Simulation summary

1. Al2 Ca1 (space group Fd-3m, No. 227), disorder due to antisite defects, chemical long-range order 0.01 on a scale from 0 for random to 1 for ordered: PBEsol (remark: the lattice partly rebuilt itself on relaxing; a cell changed shape, which a film might not allow) density 2.25 g/cc, relative volume difference from the pristine crystal with the same number of sites (uncertain by 0.5 percentage points or more) 11.0 %
2. solid Al2(C6H11O)2Cl4 (C6H11O has SMILES [O-]C1CCCCC1), molecular solid crystallizing in P-1, primitive cell containing 1 formula unit: rev-vdW-DF2 density 1.497 g/cc, lowest optical phonon frequency at q = 0 50 cm⁻¹
3. Ta (space group Im-3m), randomly placed interstitial O atoms, 6.0 per 100 lattice sites: PBEsol density 16.8 g/cc, relative volume difference from the pristine crystal with the same number of sites (uncertain by 0.5 percentage points or more) 2.3 %
4. Al0.67Sc0.33N (wurtzite), Ga content 16.7% of cation sites, (0001) film, -1% biaxial strain, one Al24Sc16Ga8N48 SQS: r²SCAN+rVV10 density 3.876 g/cc, effective IR-active phonon frequency for E ⊥ c 603 cm⁻¹, c-axis effective polar phonon wavenumber 506 cm⁻¹
5. wurtzite GaN with B on 8.33% of the cation sites, (0001) film at -3% biaxial strain, one quasi-random Ga44B4N48 cell: r²SCAN+rVV10 density 6.362 g/cc, effective IR-active phonon frequency for E ⊥ c 616 cm⁻¹, c-axis effective polar phonon wavenumber 559 cm⁻¹
6. wurtzite GaN with B on 16.7% of the cation sites, (0001) film at +3% biaxial strain, one quasi-random Ga40B8N48 cell: r²SCAN+rVV10 density 5.727 g/cc, effective IR-active phonon frequency for E ⊥ c 528 cm⁻¹, c-axis effective polar phonon wavenumber 547 cm⁻¹
7. Co-doped monoclinic Hf0.5Zr0.5O2 (P21/c) with Co on 3.12% of cation sites and charge-compensating vacancies on 1.56% of O sites, unstressed, disorder represented by a single Zr16Hf15CoO63 quasirandom cell: r²SCAN+rVV10 density 7.800 g/cc, effective polar optical phonon frequency 348 cm⁻¹
8. tetragonal (P42/nmc) Hf0.5Zr0.5O2 with Ce on 12.5% of the cation sites, stress-free, one quasi-random Hf14Zr14Ce4O64 cell: r²SCAN+rVV10 density 8.160 g/cc, effective polar optical phonon frequency 183 cm⁻¹
9. Ge-doped monoclinic Hf0.5Zr0.5O2 (P21/c) with 6.25% of cation sites substituted, epitaxial constraint: polar phase (001), biaxial strain -3%, orientation of lowest energy for this phase, 1 SQS, Hf15Zr15Ge2O64: r²SCAN+rVV10 density 8.116 g/cc, effective polar optical phonon frequency 363 cm⁻¹
10. solid Mo(C7H7O2)(allyl)(CO)2 (C7H7O2 has SMILES COC([O-])=C1C=CC=C1), molecular crystal, space group C2/c, 4 formula units per primitive cell: rev-vdW-DF2 density 1.780 g/cc, cell edge length parallel to the unique axis 12.106 Å
11. Ir1 Si1 (space group Pnma, No. 62), randomly distributed Ir vacancies, 3.0 defects per 100 lattice sites, i.e. 6% of the Ir sublattice: PBEsol density 12.5 g/cc, relative volume difference from the pristine crystal with the same number of sites (uncertain by 0.5 percentage points or more) -1.1 %
12. solid Ti2(C6H15NSi)2(NMe2)4 (C6H15NSi has SMILES CC(C)(C)[Si](C)(C)[N-2]), molecular crystal, SG P21/c, 2 f.u./primitive cell: rev-vdW-DF2 density 1.173 g/cc, cell edge length parallel to the unique axis 13.272 Å, lowest optical phonon frequency at q = 0 28 cm⁻¹